When a cluster of 6 Rh atoms on α-cristobalite SiO2(101) with 4.9 surface F per nm² (lowest-energy isomer identified, without surface reaction) is calculated with rev-vdW-DF2 (remark: the same calculation in r2SCAN+rVV10 missed its lab check; an atom lies within the surface; rests on an intact structure that is metastable against reacting with the surface), the detachment energy of one atom to an isolated adatom is 3.03 eV.

We ran scalar-relativistic Hartree-Fock on an isolated pair of neutral Se atoms (lowest electronic state found, spin-unrestricted) (remark: unlike r2SCAN's) and found that its net unpaired electron count at an internuclear distance of 0.5 Å is 4.

When a Si vacancy in the core of an undissociated 60° dislocation in Si (space group Fd-3m) (Burgers vector 1/2⟨110⟩, line along ⟨110⟩, glide plane (111), core structure: glide set, with a 5/7 ring and its core atoms paired along the line, one defect per 15.4 Å of line) is calculated with HSE06 on r2SCAN geometries (remark: the same calculation in r2SCAN missed its lab check), the defect–dislocation binding energy at EF = EV + 0.23 eV, positive for attraction is 3.64 eV and the defect–dislocation binding energy at EF = EV + 0.73 eV, positive for attraction is 3.64 eV.

We ran LAK on r2SCAN geometries on an O atom (neighbours Ga at 1.89 Å (which has 5 O), Ga at 1.92 Å (3 O), Zn at 1.96 Å (4 O), Zn at 2.25 Å (5 O); 3.26 Å from the defect) at an O vacancy holding one H (charge 0; as H on metal; the missing O was bonded to 2 Ga and 1 Zn; nearest metals Ga at 1.7 Å, Ga at 1.8 Å, Zn at 2.0 Å, Ga at 3.5 Å and Zn at 3.6 Å) in amorphous In-Ga-Zn oxide (In:Ga:Zn = 1:3:2) (remark: not checked against measurements; a learned potential made the glass; this form is never the stable one in HSE06) and found that its ¹⁷O a_iso is -40.4 MHz, its ¹⁷O hyperfine principal value (smallest in magnitude) is -31.1 MHz, its intermediate-magnitude ¹⁷O A-tensor principal component is -31.2 MHz and its principal ¹⁷O HFCC (largest in magnitude) is -58.9 MHz.

We ran HSE06-D3(BJ)//r2SCAN+rVV10 on the etch step (*Ge)2(*SiH)GeH + H2O2(g) → (*Ge)(*SiH)GeH(OH) + *Ge(OH) (H2O2 breaking the Ge-Ge back bond) on Si0.5Ge0.5(100)-(2×1), with one H on each dimer atom (1.22 nm² cell) (remark: not checked against measurements; one random arrangement of the alloy; other bonds change too) and found that its reaction energy from the separated reactants to the product is -2.58 eV.

When H substituting for O (HO) in wurtzite BeO (space group P63mc) (q = -1, H relaxed off-site to a vacancy–interstitial-like geometry, no electron–phonon scattering, defect density 1e20 cm⁻³, T = 300 K, relaxation time approximation) is calculated with HSE06 (partly with r2SCAN force constants) + T-matrix and Boltzmann transport (remark: the same calculation in r2SCAN missed its lab check on dopants that give free carriers; the defect's scattering is probably a little low), the phonon frequency f_50 at 50% of the accumulated κph is 7.4 THz and the mean free path below which phonons carry 50% of the heat is 49 nm.

When an ordered monolayer of the thiol C4H10S (R-SH → RS* + H*, R = butyl, H* on a surface anion) on pristine anatase TiO2(101) (packing density 5.17 molecules/nm², 2 per supercell) is calculated with optB88-vdW on rev-vdW-DF2 geometries (remark: this kind of calculation missed its lab check; such changes were mostly too negative; protons moved, so the layer isn't quite the equation's product), the coating-induced work function change Δφ from the vacuum level shift under flat-band conditions is -1.39 eV.

We ran optB88-vdW on rev-vdW-DF2 geometries on an ordered monolayer of the phosphonic acid C6H7O3P (R-PO(OH)2 → RPO3* + H2, R = phenyl) on bare TiN(100) (3.74 molecules per nm², 1 per cell) (remark: not checked against measurements; noisy by about 0.05 eV) and found that its substrate workfunction (WF) before SAM deposition is 3.20 eV.

We ran BEEF-vdW + harmonic transition-state theory on rescaled rev-vdW-DF2 geometries and vibrations on O diffusion into the Al-terminated Al3Ti(110) surface (1.4 × 10¹⁴ O atoms/cm², migration from the most favorable site no deeper than 2.15 Å to the most favorable one 2.15–5 Å deep) (remark: not checked against measurements) and found that its log₁₀(k/s⁻¹) at 200 °C is 8.4, its log₁₀(k/s⁻¹) at 300 °C is 9.1 and its log₁₀(k/s⁻¹) at 400 °C is 9.7.

We ran PBEsol on r2SCAN geometries on an excess K atom dissolved in porous OSG (SiCOH) at two methyl groups per three Si (total cell charge 0, mean over cells of the lowest-energy site) (remark: not checked against measurements; the glass is a bond-switching model; charge or spin leaves the guest in some cells) and found that its solution energy relative to bulk K is 0.50 eV and its incorporation energy relative to an isolated K atom is -0.43 eV.

We ran HSE06 hybrid DFT on O-doped wurtzite Ga0.75Sc0.25N with O on 6.25% of anion sites and charge-compensating vacancies on 2.08% of cation sites (zero pressure, one Ga35Sc12N45O3 SQS, single-domain state) (remark: the same calculation in r2SCAN+rVV10 missed its lab check) and found that its piezoelectric coefficient d33 is 9.1 pm/V, its piezoelectric coefficient d31 is -3.8 pm/V, its piezoelectric coefficient d15 is -3.3 pm/V and its effective piezoelectric coefficient d33,f of a clamped film along c is 5.74 pm/V.

We ran HISS on a-HfO2/a-InGa3Zn2O8 interface with a nearby oxygen vacancy (mixed Ga/Hf/Zn coordination (1/1/1), 0.7 Å inside a-InGa3Zn2O8 from interface 2) (remark: one site in one model; a metastable level in HSE06; the glass itself may hold the carrier; the same calculation in HSE06 missed its lab check) and found that its E(+1/0) − EV, with EV of amorphous InGa3Zn2O8 is 3.18 eV.

When N substituting for O paired with an interstitial H atom (N_O–H_i) in cubic Y2O3 (space group Ia-3) (minimum-energy configuration at every charge state) is calculated with HSE06 hybrid DFT (remark: the pair may not be bound; not checked against measurements), the relaxation volume for q = -2, EF at the VBM is 8.4 Å3, the Ω_rel for q = -2 with EF at the conduction-band minimum is -0.8 Å3, the minimum dE_f/dε over defect orientations for biaxial tensile strain in the (001) plane, q = -2, EF at the VBM is -83 meV/%, the largest (most positive) strain derivative of the formation energy among defect orientations, (001) biaxial tension, charge state -2, Fermi level at the valence band maximum is -78 meV/%, the strain derivative of the defect formation energy for uniaxial stress along [110] (tensile strain positive), charge state -2, EF at the VBM, minimum over defect orientations is -50 meV/% and the maximum strain derivative of the defect formation energy over orientations, uniaxial tension along [110], charge state -2, Fermi level at the VBM is -13 meV/%.

We ran r2SCAN meta-GGA on an extra F atom in amorphous Ti35Al15N50 (in one cell, at the highest saddle of the easiest endless path, with nearby atoms Ti 2.00, Al 2.27, N 2.28 Å away, without zero-point energy) (remark: not checked against measurements; for H in metallic glasses such barriers are mostly above the measured ones; a learned potential made the glass) and found that its activation energy for permeation per atom relative to F2 gas is -2.32 eV.

When Ag at the fcc Rh Σ5 (310)[001] symmetric tilt GB (one solute per 0.91 nm² of boundary area) is calculated with RPBE (remark: only its sign in r2SCAN was checked against measurements), the free-surface minus interface segregation energy per solute atom (Rice-Wang, negative = embrittling), with the solute at its as-cleaved surface site is -0.47 eV.

We ran HSE06 hybrid DFT on a Zn vacancy (VZn) in wurtzite ZnO (total spin moment of 2 μB in the 0 charge state and 1 μB in the -1 charge state) (remark: such values missed their lab check) and found that its E_rel (q = 0, from the q = -1 geometry) is 0.53 eV, its Huang–Rhys factor for lattice relaxation after the charge-state change -1 → 0, evaluated in charge state 0 is 16, its effective phonon energy ħΩ in charge state 0, along the 0/-1 configuration coordinate is 25 meV, its E_rel (q = -1, from the q = 0 geometry) is 0.73 eV, its Huang–Rhys factor for lattice relaxation after the charge-state change 0 → -1, evaluated in charge state -1 is 20 and its effective phonon energy ħΩ in charge state -1, along the 0/-1 configuration coordinate is 31 meV.

When 1/3[-1-123](11-22) slip in Sc (space group P63/mmc) is calculated with PBEsol on r2SCAN geometries (remark: not checked against measurements), the unstable stacking fault energy γ_usf with in-plane relaxation also allowed is 683 mJ/m².

When the reaction Mo(PhEt)2 → C16H19Mo* + H* (by C-H scission; Mo(PhEt)2 = bis(ethylbenzene)molybdenum) at a full inhibitor layer of bis(dimethylamino)dimethylsilane (bound by SiMe2(NMe2)2 → SiC6H17N2* + ½ H2; 2.0 per nm²), less one molecule per cell, on clean Mo(110) (lateral cell area 1.54 nm², under 10 Pa of gas) is calculated with transition-state theory on r2SCAN+rVV10 (remark: not checked against measurements; a spectator ligand has slipped on or left its metal; a structure isn't fully relaxed; with estimated vibrations), the log10 of the reaction probability per surface collision at 250 °C is 0.0.

We ran DFT (PBEsol) on the tetragonal (P42/nmc) phase of HfO2 with cation-site Nb on 6.25% of cation sites and anion-site N on 3.12% of anion sites (unstressed, disorder represented by a single Hf30Nb2O62N2 quasirandom cell) (remark: not checked against measurements; the tetragonal cell has distorted in this method) and found that its minimum pseudocubic lattice parameter is 5.049 Å, its bpc (apc ≤ bpc ≤ cpc) is 5.080 Å and its longest edge of the pseudocubic cell is 5.177 Å.

When Ge on C's site in 3C-SiC (space group F-43m) is calculated with r2SCAN with HSE06 band edges, the zero-phonon transition energy for electron capture by the q = +1 defect is 1.57 eV, the relaxation energy for electron capture in charge state +1 is 0.29 eV, the mean phonon energy ħω for electron capture at q = +1 is 85 meV, the Huang–Rhys factor S (lower bound, electron capture, q = +1) is 3.4, the classical CC-diagram barrier to nonradiative electron trapping by a defect of charge +1 is 1.39 eV and the luminescence band width at 300 K for capture of an electron by the defect with charge +1 is 0.39 eV.

When Zn-Sn co-doped wurtzite AlN with 25% Zn and 25% Sn on the cation sites (unstressed, disorder represented by a single Al24Zn12Sn12N48 quasirandom cell) is calculated with DFT (PBEsol) (remark: the gap is narrow, which makes responses unsure), the longitudinal bulk acoustic wave velocity along the c axis, open circuit is 7.86 km/s.

When the reaction O-H* + HfCpCl3 → O-HfCl3* + CpH (HfCpCl3 = trichloro(cyclopentadienyl)hafnium) on hydroxylated m-ZrO2(-111) slab carrying 4.5 bridging OH per nm² (lateral cell area 1.33 nm², under 10 Pa of gas) is calculated with transition-state theory on HSE06-D3(BJ)//r2SCAN+rVV10 (remark: r2SCAN+rVV10 missed its lab check on sticking probabilities; a higher saddle may lie on the way), the log10 kr (reverse reaction, kr in s⁻¹) at 250 °C is 9.3 and the log10 of the reaction probability per surface collision at 250 °C is 0.0.

When the band of the bend of NH bonded to two Si (the 2nd highest in wavenumber of 3 such; one mode per cell) at the reacting site after the step N-H* + SiMe2(NMe2)2 → N-SiMe2(NMe2)* + HNMe2 on β-Si3N4(0001) with surface densities of 6.0 nm⁻² for NH2 and 6.0 nm⁻² for NH (supercell cross-section 1.5 nm²) is calculated with DFT (PBEsol) (remark: not checked against measurements; the product may have lower forms), the IR intensity per cell from the dynamic dipole normal to the surface is 0.2 km/mol.

We ran PBEsol (partly with r2SCAN force constants) + T-matrix and Boltzmann transport on interstitial H in monoclinic HfO2 (space group P21/c) (charge +1, no free-carrier scattering, 1e20 defects/cm³, axes a < b < c) (remark: the same calculation in r2SCAN missed its lab check on dopants that give free carriers; the defect's scattering is probably a little low; the host's anharmonic force constants fit less well than usual) and found that its κph (∥ a, 300 K) is 12.4 W/m·K, its lattice thermal conductivity along the b axis at 300 K is 14.3 W/m·K and its lattice thermal conductivity perpendicular to the ab plane at 300 K is 10.8 W/m·K.